Relaxed structures from a DFT study of a C vacancy near the interface of SiO2 on 4H-SiC(1-100)

They can include metastable forms and reference structures, such as a clean host or a free molecule. Learned potentials proposed many of the starting structures, and made any amorphous part.

A periodic cell (C79H4O69Si112, charge -4), relaxed in r2SCAN:
264
Lattice="12.3112 0 0 0 10.0772 0 -0.1149 0.7693 25.09" pbc="T T T"
Si 4.47 5.279 0.222
Si 7.546 5.257 0.19
C 1.403 7.169 0.226
C 4.52 7.174 0.227
H 2.975 10.005 0.195
Si 10.653 5.144 0.316
Si 1.405 5.28 0.312
C 10.583 7.036 0.294
C 7.575 7.035 0.397
Si 6.026 2.685 1.139
Si 2.958 2.774 1.142
C 9.082 4.537 1.114
C 5.996 4.557 1.053
Si 6.104 7.721 1.135
Si 12.155 7.744 1.129
Si 12.216 2.646 1.158
Si 9.11 2.699 1.212
C 12.22 4.536 1.158
C 2.951 4.665 1.203
Si 2.973 7.745 1.156
Si 9.04 7.71 1.159
C 2.966 9.616 1.222
C 6.088 9.632 1.209
C 9.12 9.633 1.199
C 12.156 9.625 1.192
Si 4.522 0.187 2.049
C 1.452 2.077 2.033
C 4.478 2.089 2.021
Si 1.419 0.178 2.054
Si 7.595 0.178 2.102
Si 10.643 0.168 2.104
C 7.564 2.078 2.065
C 10.671 2.068 2.065
Si 6.024 5.222 2.875
Si 9.102 5.218 2.893
Si 12.199 5.19 2.943
C 2.958 7.126 2.949
C 6.017 7.115 2.949
C 12.191 7.092 2.913
Si 2.954 5.239 2.977
C 9.137 7.11 2.965
Si 1.433 2.698 3.827
Si 4.495 2.705 3.813
Si 7.582 2.709 3.818
Si 10.676 2.697 3.827
C 4.5 4.592 3.827
C 7.557 4.592 3.777
C 10.65 4.581 3.796
Si 1.414 7.725 3.839
Si 4.505 7.741 3.836
Si 7.583 7.721 3.822
Si 10.663 7.715 3.845
C 1.424 9.617 3.835
C 4.513 9.634 3.836
C 1.42 4.587 3.866
C 7.598 9.619 3.86
C 10.669 9.608 3.862
Si 2.968 0.174 4.72
Si 6.057 0.183 4.718
Si 9.138 0.18 4.734
Si 12.208 0.163 4.742
C 2.967 2.072 4.717
C 6.045 2.079 4.696
C 9.13 2.075 4.701
C 12.215 2.057 4.705
Si 4.498 5.221 5.612
Si 7.58 5.222 5.557
Si 10.671 5.199 5.589
C 1.424 7.097 5.633
C 4.508 7.118 5.622
C 7.595 7.115 5.602
C 10.678 7.098 5.619
Si 1.378 5.199 5.682
C 9.104 4.592 6.404
Si 2.965 2.698 6.495
Si 6.067 2.71 6.463
Si 9.161 2.709 6.474
Si 12.204 2.705 6.482
C 2.963 4.583 6.526
C 6.05 4.596 6.47
C 12.146 4.561 6.532
Si 2.969 7.724 6.515
Si 6.069 7.743 6.486
Si 9.14 7.749 6.49
C 2.979 9.62 6.503
C 6.073 9.635 6.494
C 9.151 9.629 6.499
C 12.224 9.59 6.516
Si 12.196 7.681 6.567
C 10.694 2.026 7.347
C 4.532 2.078 7.337
C 7.616 2.091 7.346
C 1.429 2.067 7.385
Si 1.436 10.246 7.401
Si 10.699 10.245 7.393
Si 4.53 10.259 7.364
Si 7.626 10.276 7.372
Si 6.11 5.239 8.237
Si 9.288 5.296 8.16
Si 2.938 5.207 8.32
C 2.993 7.105 8.303
C 6.099 7.133 8.262
C 9.147 7.193 8.266
C 12.171 7.066 8.35
Si 11.708 4.982 8.567
Si 4.569 2.718 9.087
Si 7.683 2.752 9.102
Si 10.877 2.769 9.099
C 7.696 4.633 9.071
Si 7.642 7.786 9.149
C 4.566 9.62 9.136
Si 1.453 2.709 9.161
C 1.395 4.565 9.219
C 4.577 4.606 9.176
Si 1.421 7.693 9.176
Si 4.57 7.731 9.15
Si 10.69 7.763 9.213
C 1.466 9.6 9.181
C 7.659 9.677 9.157
C 10.732 9.656 9.198
C 3.042 2.044 9.931
C 6.112 2.102 9.949
C 9.243 2.163 9.983
Si 3.026 10.225 10.016
Si 6.109 10.294 9.99
Si 9.222 10.336 10.039
Si -0.034 10.263 10.118
C 0.01 2.051 10.17
Si 7.697 5.267 10.812
Si 1.464 5.223 10.95
C 4.653 7.128 10.947
C 7.681 7.168 10.945
Si 4.65 5.232 10.983
Si 10.833 5.311 10.986
C 1.499 7.123 10.977
C 10.706 7.215 11.062
Si 3.037 2.713 11.62
Si 6.085 2.71 11.694
C 9.18 4.604 11.73
Si 9.246 2.738 11.754
C 3.048 4.602 11.781
C 6.24 4.581 11.839
Si 3.095 7.702 11.791
Si 6.172 7.824 11.831
C 3.072 9.576 11.812
C 6.139 9.702 11.763
C 9.22 9.742 11.848
Si -0.036 7.781 11.862
Si 9.18 7.857 11.886
C -0.008 9.637 11.94
Si -0.002 2.77 11.959
C -0.003 4.658 12.043
C 4.537 2.111 12.583
C 7.63 2.156 12.603
Si 4.597 10.296 12.646
C 1.632 2.057 12.694
C 10.735 2.113 12.733
Si 1.587 10.231 12.73
Si 7.653 10.372 12.663
Si 10.77 10.32 12.807
O 8.746 4.999 13.128
O 3.289 6.952 13.264
O -0.039 7.128 13.374
Si 7.21 4.49 13.483
Si 3.013 5.353 13.479
O 6.378 7.541 13.477
O 8.97 7.621 13.528
H 10.637 2.516 13.75
Si 0.129 5.529 13.673
O 7.357 2.88 13.864
O 2.169 2.54 13.992
Si 3.816 2.798 14.117
H 4.638 9.849 14.055
O 7.597 9.775 14.194
O 4.053 4.424 14.342
O 1.613 5.285 14.283
Si 7.653 8.144 14.339
O 1.816 9.722 14.271
O 10.87 9.867 14.399
O 6.712 5.156 14.84
O 11.428 5.165 14.886
O 4.311 2.094 15.466
Si 1.869 9.016 15.723
O 2.878 7.738 15.876
O 7.693 7.855 15.935
Si 11.26 9.406 15.903
O 0.334 8.56 16.004
O 11.114 3.1 16.428
Si 11.418 4.695 16.42
Si 6.221 5.189 16.368
O 5.207 6.449 16.455
O 10.068 8.572 16.57
O 2.395 10.113 16.813
O 11.512 0.603 16.863
Si 4.306 2.859 16.889
Si 4.143 7.565 16.906
O 5.58 3.821 16.952
O 3.042 3.857 17.035
O 4.763 9.086 17.062
O 0.543 4.912 17.182
O 7.56 5.247 17.227
O 10.243 5.436 17.218
Si 8.603 8.349 17.222
Si 11.773 2.044 17.461
O 1.033 2.388 17.654
Si 1.641 3.886 17.814
Si 3.732 10.174 17.756
O 4.29 1.616 17.927
O 7.995 9.691 17.918
Si 8.874 5.541 18.076
O 8.733 7.156 18.348
O 3.587 7.153 18.366
O 11.144 2.269 18.922
O 8.935 4.41 19.242
O 3.419 9.631 19.241
O 1.981 4.241 19.347
Si 8.251 10.209 19.48
O 9.86 9.843 19.557
O 8.081 1.793 19.707
Si 3.774 8.089 19.711
O -0.001 8.4 19.985
O 5.253 7.986 20.235
Si 8.645 3.223 20.357
O 7.26 9.382 20.422
Si 11.398 2.234 20.527
Si 11.085 9.376 20.519
O 2.535 7.632 20.652
Si 1.338 4.412 20.823
O 0.631 5.873 20.862
O 11.763 0.719 20.971
O 0.257 3.227 21.008
Si 0.96 7.469 20.954
O 10.011 2.788 21.125
O 6.918 6.455 21.213
Si 6.581 8.099 21.385
O 7.786 3.999 21.499
O 10.397 8.496 21.624
O 2.506 4.182 21.943
Si 7.807 5.507 22.182
O 9.31 6.181 22.258
O 0.679 7.94 22.471
O 7.92 8.347 22.492
O 5.463 8.228 22.618
Si 9.396 7.784 22.656
O 2.921 8.992 23.186
Si 2.723 4.522 23.514
Si 1.383 8.792 23.645
O 7.321 5.407 23.735
Si 4.473 8.868 23.668
O 0.697 10.289 23.689
O 4.052 5.435 23.788
O 4.93 10.453 23.757
O 7.586 0.845 23.892
O 10.425 0.847 23.879
O 1.407 5.409 23.892
H 10.648 5.46 24.012
O 10.286 8.15 23.986
Si 11.908 1.022 24.57
Si 6.116 1.064 24.6
Si 9.004 1.165 24.626
O 2.808 3.261 24.573
O 12.151 2.643 24.762
O 5.891 2.681 24.765
O 9.018 2.793 24.812

A periodic cell (C79H4O69Si112, charge -4), relaxed in r2SCAN:
264
Lattice="12.3112 0 0 0 10.0772 0 -0.1149 0.7693 25.09" pbc="T T T"
Si 7.632 5.163 0.2
Si 4.538 5.275 0.176
C 7.767 7.067 0.21
C 1.498 7.182 0.243
C 4.614 7.191 0.152
H 3.043 10.031 0.177
Si 1.485 5.289 0.323
Si 10.756 5.14 0.362
C 10.751 7.033 0.378
C 6.077 4.573 1.037
Si 6.103 2.688 1.141
Si 3.035 2.779 1.129
C 9.158 4.537 1.118
Si 6.171 7.77 1.073
Si 12.301 2.647 1.166
Si 9.193 2.693 1.231
C -0.001 4.533 1.166
C 3.046 4.675 1.171
Si 3.065 7.763 1.151
Si 9.222 7.754 1.216
Si 12.286 7.758 1.206
C 3.051 9.629 1.199
C 9.2 9.649 1.182
C 12.242 9.635 1.196
C 6.175 9.652 1.161
Si 4.599 0.201 2.04
C 1.539 2.084 2.019
C 4.559 2.1 1.999
Si 1.508 0.193 2.061
Si 7.673 0.189 2.108
Si 10.731 0.183 2.119
C 7.637 2.084 2.055
C 10.75 2.076 2.061
Si 6.117 5.214 2.885
Si 9.185 5.206 2.934
C 3.062 7.136 2.916
C 6.154 7.115 2.851
C 9.214 7.104 2.949
C 12.294 7.098 2.945
Si 3.052 5.246 2.957
Si 12.291 5.194 2.966
Si 1.516 2.708 3.828
Si 4.578 2.71 3.816
Si 7.661 2.708 3.837
Si 10.748 2.703 3.848
C 1.529 4.595 3.826
C 4.591 4.6 3.801
C 7.638 4.593 3.782
C 10.734 4.588 3.8
Si 1.519 7.743 3.848
Si 7.673 7.732 3.834
Si 4.609 7.751 3.801
C 1.506 9.632 3.822
C 4.602 9.64 3.806
C 7.675 9.621 3.847
Si 10.754 7.725 3.869
C 10.742 9.614 3.855
Si 3.051 0.184 4.717
Si 6.133 0.188 4.725
Si 12.28 0.187 4.749
C -0.017 2.077 4.691
C 3.049 2.079 4.697
C 6.12 2.08 4.687
C 9.198 2.075 4.696
Si 9.216 0.185 4.761
Si 1.495 5.218 5.639
Si 4.594 5.225 5.605
Si 7.679 5.22 5.604
Si 10.741 5.212 5.628
C 1.522 7.114 5.603
C 4.605 7.124 5.571
C 7.67 7.113 5.586
C 10.753 7.108 5.615
C 9.194 4.59 6.434
Si 3.035 2.708 6.493
Si 6.141 2.708 6.479
Si 9.234 2.72 6.508
Si 12.257 2.717 6.505
C -0.03 4.586 6.458
C 3.058 4.595 6.492
C 6.126 4.593 6.463
Si -0.019 7.727 6.543
Si 3.056 7.739 6.497
Si 6.148 7.744 6.487
Si 9.211 7.726 6.531
C -0.026 9.621 6.498
C 3.051 9.631 6.481
C 6.137 9.634 6.482
C 9.217 9.621 6.505
C 4.593 2.079 7.325
C 1.495 2.08 7.362
C 7.674 2.083 7.355
C 10.749 2.074 7.352
Si 1.497 10.26 7.391
Si 4.595 10.262 7.363
Si 7.691 10.264 7.387
Si 10.755 10.296 7.41
C 6.15 7.118 8.244
Si 3.039 5.219 8.3
Si 6.153 5.224 8.254
C -0.024 7.107 8.287
C 3.072 7.116 8.268
C 9.219 7.111 8.273
Si 9.412 5.098 8.351
Si 12.066 5.094 8.375
Si 4.601 2.713 9.088
Si 7.7 2.732 9.142
C 7.654 4.606 9.108
Si 1.498 7.733 9.136
Si 4.629 7.73 9.137
Si 7.709 7.74 9.136
C 4.604 9.616 9.125
C 7.691 9.632 9.147
Si 1.463 2.717 9.151
Si 10.735 3.132 9.158
C 1.514 4.593 9.152
C 4.616 4.598 9.16
Si 10.744 7.727 9.183
C 1.507 9.627 9.162
C 10.766 9.641 9.178
C 3.067 2.049 9.91
C 6.114 2.074 9.954
C 9.187 2.089 10.044
Si 3.056 10.235 10.003
Si 6.15 10.273 9.989
Si 9.238 10.316 10.042
Si -0.025 10.312 10.084
C 0.03 2.091 10.151
Si 7.695 5.231 10.844
Si 1.473 5.224 10.901
Si 10.718 5.173 10.895
C 1.524 7.121 10.931
C 4.671 7.111 10.929
C 7.696 7.136 10.94
Si 4.661 5.212 10.973
C 10.726 7.147 11.004
Si 3.036 2.698 11.604
Si 6.088 2.679 11.699
Si 9.23 2.722 11.778
C 3.046 4.585 11.753
C 9.144 4.593 11.834
Si 3.108 7.688 11.763
Si -0.04 7.753 11.803
Si 6.191 7.798 11.811
C 3.082 9.563 11.796
C 6.149 9.673 11.763
C 9.235 9.687 11.841
Si -0.002 2.76 11.906
C 6.213 4.552 11.863
Si 9.215 7.806 11.859
C -0.017 9.616 11.89
C -0.013 4.644 11.955
C 4.53 2.088 12.589
C 7.615 2.124 12.64
Si 4.601 10.275 12.636
Si 7.672 10.341 12.649
C 1.623 2.047 12.662
C 10.748 2.091 12.718
Si 1.564 10.231 12.654
Si 10.768 10.299 12.762
O 8.664 4.947 13.242
O 3.286 6.922 13.237
O -0.037 7.111 13.331
Si 2.987 5.326 13.444
Si 7.133 4.433 13.518
O 6.386 7.495 13.463
O 8.993 7.566 13.518
Si 0.104 5.502 13.582
H 10.677 2.482 13.741
O 7.268 2.822 13.91
O 2.149 2.49 13.988
H 4.632 9.824 14.05
Si 3.784 2.77 14.107
O 1.576 5.256 14.236
O 1.719 9.727 14.215
O 7.616 9.728 14.185
Si 7.668 8.099 14.298
O 3.997 4.399 14.354
O 10.822 9.85 14.377
O 11.403 5.116 14.813
O 6.587 5.098 14.876
O 4.236 2.089 15.498
Si 1.755 9.012 15.634
O 2.793 7.756 15.751
O 7.652 7.821 15.918
Si 11.187 9.421 15.876
O 0.24 8.537 15.992
Si 11.338 4.702 16.349
Si 6.094 5.158 16.383
O 11.016 3.113 16.47
O 5.081 6.425 16.509
O 9.969 8.68 16.628
O 2.275 10.106 16.747
O 11.498 0.616 16.832
Si 3.982 7.541 16.83
Si 4.193 2.85 16.909
O 5.468 3.808 17.034
O 2.941 3.862 17.097
O 10.132 5.464 17.105
O 4.621 9.038 17.122
O 0.436 4.939 17.169
Si 8.503 8.353 17.21
O 7.418 5.264 17.272
Si 11.688 2.043 17.469
O 0.926 2.427 17.742
Si 3.573 10.168 17.713
Si 1.524 3.933 17.837
O 4.154 1.589 17.947
Si 8.795 5.545 18.002
O 7.779 9.644 17.959
O 3.234 7.121 18.222
O 8.662 7.154 18.341
O 11.019 2.164 18.938
O 8.894 4.378 19.157
O 3.169 9.616 19.196
O 1.815 4.339 19.38
Si 8.021 10.207 19.488
Si 3.329 8.037 19.552
O 9.595 9.807 19.625
O 7.89 1.795 19.777
O 4.817 7.797 20.131
Si 8.557 3.262 20.314
O 11.704 8.176 20.348
Si 11.275 2.177 20.534
O 2.092 7.619 20.481
O 7.015 9.325 20.469
Si 10.675 9.387 20.75
Si 1.211 4.353 20.876
O 11.54 0.657 21.043
O 0.193 3.101 21.017
O 9.898 2.801 21.108
O 0.391 5.752 21.055
Si 0.618 7.36 21.082
Si 6.105 8.076 21.066
O 6.924 6.679 21.224
O 7.771 4.189 21.428
O 2.439 4.156 21.941
O 9.679 8.979 21.941
Si 7.797 5.66 22.162
O 9.239 6.44 22.314
O 5.476 8.343 22.519
O 0.623 7.913 22.58
Si 9.377 7.894 23.075
O 2.938 8.971 23.113
Si 2.747 4.521 23.5
Si 4.475 8.928 23.633
O 4.099 5.432 23.732
O 7.316 5.481 23.702
Si 1.411 8.796 23.672
O 0.766 10.306 23.681
O 4.98 10.491 23.728
O 7.653 0.894 23.859
O 10.497 0.867 23.89
O 1.461 5.438 23.892
O 7.994 8.231 23.889
H 10.695 5.516 24.031
O 10.655 8.123 24.042
Si 11.984 1.035 24.584
Si 6.179 1.112 24.572
Si 9.075 1.201 24.62
O 2.866 3.265 24.552
O 5.96 2.722 24.737
O -0.087 2.655 24.757
O 9.082 2.825 24.806

A periodic cell (C79H4O69Si112, charge -3, net moment 1 μB), relaxed in r2SCAN:
264
Lattice="12.3112 0 0 0 10.0772 0 -0.1149 0.7693 25.09" pbc="T T T"
Si 7.626 5.161 0.192
Si 4.533 5.274 0.174
C 7.763 7.067 0.206
C 1.495 7.179 0.241
C 4.609 7.189 0.152
H 3.039 10.027 0.176
Si 1.483 5.287 0.319
Si 10.753 5.139 0.355
C 10.747 7.032 0.374
C 6.074 4.572 1.039
Si 6.1 2.687 1.14
Si 3.032 2.777 1.128
C 9.154 4.536 1.114
Si 3.06 7.759 1.146
Si 6.166 7.769 1.067
Si 12.3 2.644 1.162
Si 9.189 2.691 1.226
C -0.005 4.531 1.165
C 3.042 4.673 1.175
Si 9.218 7.753 1.209
Si 12.284 7.755 1.199
C 3.048 9.626 1.198
C 9.197 9.648 1.178
C 12.239 9.633 1.193
C 6.171 9.652 1.159
Si 4.596 0.2 2.035
C 1.535 2.082 2.022
C 4.556 2.099 2.001
Si 1.504 0.19 2.056
Si 7.669 0.188 2.1
Si 10.728 0.181 2.11
C 7.635 2.083 2.057
C 10.747 2.075 2.06
C 6.15 7.114 2.849
Si 6.111 5.213 2.88
Si 9.181 5.205 2.922
C 3.058 7.133 2.918
C 9.21 7.104 2.945
C 12.29 7.096 2.943
Si 3.047 5.244 2.956
Si 12.287 5.193 2.959
Si 1.514 2.704 3.825
Si 4.575 2.709 3.812
Si 7.658 2.708 3.832
Si 10.747 2.7 3.84
C 1.521 4.592 3.83
C 4.588 4.598 3.804
C 7.635 4.593 3.779
C 10.728 4.586 3.793
Si 1.514 7.738 3.846
Si 4.606 7.749 3.798
Si 7.668 7.732 3.825
C 1.505 9.627 3.821
C 4.6 9.639 3.804
C 7.672 9.622 3.842
Si 10.75 7.723 3.859
C 10.739 9.613 3.851
Si 3.049 0.181 4.713
Si 6.131 0.188 4.72
Si 9.211 0.186 4.748
Si 12.281 0.177 4.741
C -0.022 2.068 4.691
C 3.047 2.077 4.698
C 6.118 2.081 4.688
C 9.2 2.078 4.699
Si 1.487 5.214 5.64
Si 4.588 5.224 5.604
Si 7.669 5.221 5.592
Si 10.735 5.209 5.608
C 1.513 7.11 5.609
C 4.6 7.123 5.573
C 7.666 7.115 5.582
C 10.745 7.106 5.609
C 9.188 4.594 6.431
Si 3.036 2.705 6.488
Si 6.138 2.71 6.474
Si 9.231 2.721 6.501
Si 12.261 2.709 6.492
C 3.051 4.592 6.495
C 6.125 4.595 6.464
C 12.265 4.576 6.455
Si 3.052 7.736 6.495
Si 6.142 7.745 6.482
Si 9.206 7.742 6.51
Si 12.277 7.712 6.545
C -0.028 9.613 6.498
C 3.05 9.628 6.48
C 6.136 9.636 6.48
C 9.214 9.63 6.496
C 4.594 2.079 7.324
C 1.495 2.075 7.36
C 7.676 2.089 7.352
C 10.751 2.068 7.364
Si 1.498 10.257 7.388
Si 4.593 10.262 7.36
Si 7.686 10.274 7.379
Si 10.755 10.283 7.404
C 6.15 7.124 8.244
Si 3.025 5.217 8.3
Si 6.166 5.229 8.251
Si 9.411 5.219 8.29
C 3.063 7.113 8.27
C 12.259 7.085 8.298
C 9.203 7.157 8.261
Si 11.979 5.04 8.358
Si 1.48 2.717 9.144
Si 4.609 2.716 9.084
Si 7.717 2.744 9.13
C 7.705 4.619 9.099
Si 1.486 7.715 9.142
Si 4.624 7.73 9.137
Si 7.696 7.762 9.141
C 4.606 9.618 9.123
C 7.694 9.653 9.147
Si 10.859 2.977 9.171
C 1.481 4.588 9.155
C 4.622 4.602 9.159
Si 10.737 7.74 9.188
C 1.507 9.616 9.159
C 10.768 9.647 9.178
C 3.072 2.047 9.91
C 6.132 2.085 9.949
C 9.236 2.128 10.022
Si 3.06 10.229 10.001
Si 6.148 10.282 9.987
Si 9.248 10.328 10.037
C 0.033 2.078 10.145
Si -0.017 10.288 10.085
Si 7.705 5.243 10.848
Si 1.471 5.223 10.905
C 1.522 7.12 10.936
C 4.672 7.115 10.928
C 7.697 7.148 10.936
Si 4.661 5.217 10.974
Si 10.709 5.195 10.96
C 10.722 7.159 11.008
Si 3.044 2.702 11.604
Si 6.091 2.688 11.697
Si 9.24 2.736 11.785
C 3.046 4.588 11.751
Si 3.109 7.69 11.765
Si -0.035 7.755 11.81
Si 6.189 7.805 11.813
C 3.084 9.565 11.795
C 6.15 9.681 11.759
C 9.234 9.708 11.834
Si 0.005 2.764 11.92
C 6.219 4.56 11.854
C 9.141 4.607 11.861
Si 9.208 7.823 11.86
C -0.012 9.619 11.892
C -0.011 4.648 11.969
C 4.535 2.093 12.586
C 7.621 2.13 12.629
Si 4.603 10.279 12.637
C 1.629 2.047 12.659
C 10.754 2.097 12.72
Si 1.571 10.227 12.665
Si 7.669 10.348 12.653
Si 10.771 10.306 12.769
O 3.289 6.926 13.236
O 8.658 4.963 13.255
O -0.041 7.113 13.333
Si 2.99 5.33 13.447
Si 7.128 4.442 13.524
O 6.388 7.501 13.459
O 8.992 7.584 13.511
Si 0.108 5.507 13.602
H 10.685 2.488 13.743
O 7.278 2.827 13.896
O 2.151 2.497 13.977
H 4.634 9.827 14.048
Si 3.788 2.773 14.11
O 1.583 5.262 14.242
O 1.722 9.726 14.218
O 7.615 9.736 14.184
O 4.002 4.401 14.346
Si 7.666 8.106 14.304
O 10.82 9.847 14.372
O 11.402 5.118 14.82
O 6.569 5.096 14.874
O 4.238 2.091 15.496
Si 1.754 9.009 15.643
O 2.793 7.754 15.75
O 7.651 7.824 15.916
Si 11.185 9.421 15.877
O 0.235 8.533 15.983
Si 11.339 4.703 16.36
Si 6.091 5.159 16.39
O 11.015 3.115 16.469
O 5.078 6.426 16.51
O 9.963 8.684 16.623
O 11.505 0.621 16.816
Si 3.979 7.54 16.836
O 2.27 10.105 16.751
Si 4.191 2.849 16.914
O 5.467 3.807 17.037
O 2.938 3.859 17.087
O 10.134 5.469 17.111
O 4.616 9.038 17.122
O 0.439 4.941 17.17
Si 8.5 8.356 17.215
O 7.424 5.263 17.259
Si 11.687 2.043 17.47
O 0.924 2.429 17.744
Si 3.568 10.165 17.72
Si 1.526 3.933 17.839
O 4.15 1.587 17.947
Si 8.794 5.545 18.005
O 7.773 9.645 17.957
O 3.228 7.12 18.224
O 8.656 7.154 18.34
O 11.012 2.152 18.934
O 8.888 4.377 19.157
O 3.163 9.613 19.2
O 1.822 4.34 19.379
Si 8.017 10.206 19.489
Si 3.323 8.033 19.556
O 9.591 9.8 19.621
O 7.888 1.793 19.778
O 4.812 7.794 20.134
Si 8.555 3.259 20.314
O 11.697 8.169 20.35
Si 11.273 2.171 20.531
O 2.087 7.614 20.485
O 7.011 9.323 20.468
Si 10.67 9.382 20.747
Si 1.21 4.347 20.872
O 11.534 0.652 21.043
O 0.195 3.093 21.007
O 9.898 2.801 21.105
O 0.388 5.744 21.055
Si 0.611 7.352 21.081
Si 6.103 8.074 21.064
O 6.923 6.678 21.223
O 7.77 4.185 21.43
O 2.437 4.148 21.941
O 9.672 8.98 21.94
Si 7.794 5.657 22.158
O 9.236 6.436 22.322
O 5.478 8.339 22.521
O 0.616 7.904 22.581
Si 9.373 7.893 23.071
O 2.934 8.965 23.111
Si 2.745 4.513 23.497
Si 4.471 8.925 23.627
O 4.096 5.426 23.737
O 7.309 5.479 23.701
Si 1.407 8.791 23.664
O 0.765 10.303 23.68
O 4.973 10.489 23.729
O 7.648 0.893 23.857
O 10.495 0.866 23.887
O 1.459 5.431 23.894
O 7.991 8.232 23.891
H 10.696 5.509 24.027
O 10.649 8.124 24.041
Si 11.983 1.033 24.577
Si 6.174 1.111 24.566
Si 9.071 1.199 24.612
O 2.863 3.261 24.556
O 5.957 2.721 24.738
O -0.089 2.652 24.757
O 9.079 2.823 24.804
